We ran HSE06 on a H-on-N substitution in AlN (Δμi = 0 for all elements, relative to the elemental phases) (remark: not checked against measurements) and found that its formation energy with Fermi level in mid gap is 5.23 eV, its most stable charge with Fermi level in mid gap is 2 e, its formation energy with Fermi level at valence band top (charge +2) is -0.37 eV, its formation energy with Fermi level at valence band top (charge 0) is 5.96 eV, its formation energy with Fermi level at valence band top (charge -1) is 10.81 eV and its formation energy with Fermi level at valence band top (charge -2) is 15.99 eV.
We ran r2SCAN with HSE06 band edges on interstitial Zn in FeSi-type RuSi in P213 (with the pure elements as reservoirs) (remark: an unsure finite-size correction; a lower state may be missing; not checked against measurements) and found that its formation energy with Fermi level in mid gap is 4.41 eV and its most stable charge with Fermi level in mid gap is 2 e.
We ran HSE06 on the O interstitial in GaAs (Δμi = 0 for all elements, relative to the elemental phases) (remark: a lower state may be missing; not checked against measurements) and found that its formation energy with Fermi level in mid gap is -0.58 eV, its most stable charge with Fermi level in mid gap is 0.00 e, its formation energy with Fermi level at valence band top (charge 0) is -0.58 eV and its formation energy with Fermi level at valence band top (charge -2) is 1.90 eV.
We ran r2SCAN with HSE06 band edges on a H-on-O substitution in quartz (SiO2) in P3221 (Δμi = 0 for all elements, relative to the elemental phases) (remark: not checked against measurements) and found that its formation energy with Fermi level in mid gap is 6.01 eV and its most stable charge with Fermi level in mid gap is 1 e.
When a Zr-on-In substitution in bixbyite In2O3 in Ia-3 (24d site, coordinated by 6 O at 2.19 Å on average, elemental reservoirs) is calculated with rev-vdW-DF2 with HSE06 band edges (remark: not checked against measurements), the formation energy with Fermi level in mid gap is -6.46 eV and the most stable charge with Fermi level in mid gap is 1 e.
When a Si-on-Mo substitution in rhombohedral MoS2 (Δμi = 0 for all elements, relative to the elemental phases) is calculated with rev-vdW-DF2 with HSE06 band edges (remark: not checked against measurements), the formation energy with Fermi level in mid gap is 3.80 eV and the most stable charge with Fermi level in mid gap is -1 e.
When interstitial Pt in MgO in Fm-3m (with the pure elements as reservoirs) is calculated with HSE06 (remark: a lower state may be missing; a hybrid suits this metal reservoir poorly; not checked against measurements), the formation energy with Fermi level in mid gap is 10.18 eV, the most stable charge with Fermi level in mid gap is 0.00 e, the formation energy with Fermi level at valence band top (charge +2) is 4.92 eV, the formation energy with Fermi level at valence band top (charge +1) is 7.46 eV and the formation energy with Fermi level at valence band top (charge 0) is 10.18 eV.
We ran r2SCAN with HSE06 band edges on a S-on-O substitution in B-Ta2O5 (Wyckoff site 4e with 2 Ta neighbors at an average distance of 1.91 Å, chemical potentials set to those of the pure elements) (remark: not checked against measurements) and found that its formation energy with Fermi level in mid gap is 4.13 eV and its most stable charge with Fermi level in mid gap is 0.00 e.
When the Co interstitial in monoclinic Al3YN4 in Cm (ordered alloy, chemical potentials referenced to the elemental phases) is calculated with r2SCAN with HSE06 band edges (remark: a lower state may be missing; not checked against measurements), the formation energy with Fermi level in mid gap is 2.07 eV and the most stable charge with Fermi level in mid gap is 1 e.
We ran rev-vdW-DF2 with HSE06 band edges on the B interstitial in sellaite (MgF2) (Δμi = 0 for all elements, relative to the elemental phases) (remark: a lower state may be missing; an unsure finite-size correction; not checked against measurements) and found that its formation energy with Fermi level in mid gap is 3.25 eV and its most stable charge with Fermi level in mid gap is 3 e.
We ran r2SCAN+rVV10 with HSE06 band edges on a Zn-on-Sn substitution in romarchite (SnO) (Δμi = 0 for all elements, relative to the elemental phases) (remark: an unsure finite-size correction; not checked against measurements) and found that its formation energy with Fermi level in mid gap is 0.41 eV and its most stable charge with Fermi level in mid gap is 0.00 e.
When Na on Hf's site in HfZrO4 in P-1 (an ordered alloy, with the pure elements as reservoirs) is calculated with rev-vdW-DF2 with HSE06 band edges (remark: not checked against measurements), the formation energy with Fermi level in mid gap is 7.34 eV and the most stable charge with Fermi level in mid gap is -3 e.
We ran rev-vdW-DF2 with HSE06 band edges on a B-on-As substitution in monoclinic As2Se3 in C2/m (4i lattice site bonded to 6 Se, mean bond length 2.69 Å, formation energies referenced to the elements in their standard phases) (remark: not checked against measurements) and found that its formation energy with Fermi level in mid gap is 0.79 eV and its most stable charge with Fermi level in mid gap is 0.00 e.
When the Fe interstitial in 2H-WSe2 (Δμi = 0 for all elements, relative to the elemental phases) is calculated with rev-vdW-DF2 with HSE06 band edges (remark: a lower state may be missing; not checked against measurements), the formation energy with Fermi level in mid gap is 2.66 eV and the most stable charge with Fermi level in mid gap is 1 e.
When a Gd-on-Hf substitution in m-HfO2 (Δμi = 0 for all elements, relative to the elemental phases) is calculated with r2SCAN with HSE06 band edges (remark: the guest's 4f shell is frozen; not checked against measurements), the formation energy with Fermi level in mid gap is 1.32 eV and the most stable charge with Fermi level in mid gap is -1 e.
We ran r2SCAN with HSE06 band edges on a Sb-on-C substitution in 4H-SiC (Wyckoff position 2b, coordinated by 4 Si at an average distance of 1.88 Å, chemical potentials referenced to the elemental phases (Δμi = 0)) (remark: not converged with the cell's size; not checked against measurements) and found that its formation energy with Fermi level in mid gap is 7.05 eV and its most stable charge with Fermi level in mid gap is 1 e.
When substitutional Zr in Si (Δμi = 0 for all elements, relative to the elemental phases) is calculated with rev-vdW-DF2 with HSE06 band edges (remark: not checked against measurements), the formation energy with Fermi level in mid gap is 1.95 eV and the most stable charge with Fermi level in mid gap is 0.00 e.
When the Cu interstitial in ZnTe (Δμi = 0 for all elements, relative to the elemental phases) is calculated with HSE06 (remark: a lower state may be missing; not checked against measurements), the formation energy with Fermi level in mid gap is 1.36 eV, the most stable charge with Fermi level in mid gap is 1 e and the formation energy with Fermi level at valence band top (charge +1) is 0.20 eV.
We ran HSE06 on Bi on Sn's site in Zn2SnO4 in P4122 (with the pure elements as reservoirs) (remark: not checked against measurements) and found that its formation energy with Fermi level in mid gap is 2.61 eV, its most stable charge with Fermi level in mid gap is 1 e, its formation energy with Fermi level at valence band top (charge +1) is 0.95 eV, its formation energy with Fermi level at valence band top (charge 0) is 3.46 eV and its formation energy with Fermi level at valence band top (charge -1) is 6.03 eV.
When a Mo-on-Pb substitution in tetragonal perovskite TiPbO3 (Δμi = 0 for all elements, relative to the elemental phases) is calculated with r2SCAN with HSE06 band edges (remark: not checked against measurements), the formation energy with Fermi level in mid gap is 0.56 eV and the most stable charge with Fermi level in mid gap is 2 e.
We ran HSE06 on the Mo interstitial in cubic BAs (Δμi = 0 for all elements, relative to the elemental phases) (remark: a lower state may be missing; a hybrid suits this metal reservoir poorly; not checked against measurements) and found that its formation energy with Fermi level in mid gap is 5.17 eV, its most stable charge with Fermi level in mid gap is 0.00 e, its formation energy with Fermi level at valence band top (charge +1) is 4.64 eV and its formation energy with Fermi level at valence band top (charge 0) is 5.17 eV.
We ran rev-vdW-DF2 with HSE06 band edges on Ag on W's site in 2H-WS2 in P63/mmc (with the pure elements as reservoirs) (remark: not checked against measurements) and found that its formation energy with Fermi level in mid gap is 6.15 eV and its most stable charge with Fermi level in mid gap is -1 e.
We ran rev-vdW-DF2 with HSE06 band edges on the Al interstitial in rhombohedral TiBaO3 (Δμi = 0 for all elements, relative to the elemental phases) (remark: a lower state may be missing; not checked against measurements) and found that its formation energy with Fermi level in mid gap is -0.61 eV and its most stable charge with Fermi level in mid gap is 3 e.
We ran HSE06 on a Ge-on-Ti substitution in rhombohedral TiZrPb2O6 in R3m (Δμi = 0 for all elements, relative to the elemental phases) (remark: a hybrid suits this metal reservoir poorly; not checked against measurements) and found that its formation energy with Fermi level in mid gap is 4.97 eV, its most stable charge with Fermi level in mid gap is 0.00 e and its formation energy with Fermi level at valence band top (charge 0) is 4.97 eV.